Calculated properties

PBEsol on HSE06 geometries predicts that Sc at the Hf position in monoclinic HfO2 (P21/c, No. 14) (charge +1, spin 1, about C1 symmetry, nucleus: Sc with 7 O at 2.11 to 2.21 Å, part of the defect, 2.16 Å from the atom with the most spin) (remark: transition-metal guests' couplings missed their lab check; a lower, rearranged state exists) has a scandium-45 isotropic hyperfine constant of -9.28 MHz and a ⁴⁵Sc dipolar hyperfine coupling constant T (A∥ = a_iso + 2T) of 0.44 MHz.